Ga₂InP₃ in P3m1, -1.6% biaxial strain in the (0001) plane / r2SCAN / computed direct gap Eg,dir 1.474 eV
AlGa₃PAs₃ in Pmm2, +1% biaxial strain in the (001) plane / LDA / strain energy 1.613 meV/atom / mean biaxial stress (tension positive) 1.198 GPa